Calculated properties

Q: What does DFT (PBEsol) give for the N_O defect (next to 1 Hf and 2 Sn) in orthorhombic SnHfO4 (Cmmm, #65) (1 out of 16)?
A: The net magnetic moment of the simulation cell (spin only) is 1 μB.